DFT results

| compound | case | theory | remark | avg. O bond length (O CN = 3, higher-E$_{vac}$ side) [angstrom] | mean QTAIM charge of O coordinated by 3 cations at the surface with the higher vacuum level [e] | avg. O bond length (O CN = 4, higher-E$_{vac}$ side) [angstrom] | mean QTAIM charge of O coordinated by 4 cations at the surface with the higher vacuum level [e] | mean bond distance of OH attached to 1 cation on the side with the higher vacuum level [angstrom] | mean q$_{Bader}$ of OH bound to 1 cation (face with higher E$_{vac}$) [e] |
|---|---|---|---|---|---|---|---|---|---|
| freestanding polar orthorhombic (Pmn2_1) HfO$_2$ (110) slab with 5 cation layers | indexed on a 3.4 × 5.1 × 3.8 Å cell, with 2 H2O taken up on each face per 47 Å² cell | r²SCAN+rVV10 | not checked against measurements; sensitive to the arrangement of H | 2.12 | -1.31 | 2.22 | -1.36 | 2.05 | -0.66 |